Formula & Space group & Case & Theory & Remark & Transition level above valence band (+1/0) [eV] & Transition level below conduction band (+1/0) [eV] \\
\hline
diamond cubic silicon & #227 & pair made of gallium at a substitutional site and tin at a substitutional site, M$_{tot}$ = 0 μ_B at q = +1, M$_{tot}$ = 1 μ_B at q = 0 & HSE06 & one charge would lose its carrier to a band & -0.11 & 1.24 \\